Mo2WRh5 in Amm2 was studied in r2SCAN, where its mean nearest-neighbour (NN) distance of tungsten for a coordination number of 12 equals 2.722 angstrom.
Co3MnNi3Pt3W2 in P-1 was studied in r2SCAN, where its mean nearest-neighbour (NN) distance of tungsten for a coordination number of 12 equals 2.624 angstrom.
TaWPd6 in Cmmm was studied in r2SCAN, where its mean nearest-neighbour (NN) distance of tungsten for a coordination number of 12 equals 2.762 angstrom.
Within r2SCAN, MoWPt10 in C2/m is found to have a mean nearest-neighbour (NN) distance of tungsten for a coordination number of 12 of 2.752 angstrom and a mean nearest-neighbour (NN) distance of molybdenum for a coordination number of 12 of 2.755 angstrom.